compound, space group, method, result
ZnGa2S4, P-1, HSE, calculated least direct gap 2.98 eV
LaNi2Au3Sb4, R-3m, r2SCAN+rVV10, formation energy -0.21 eV/atom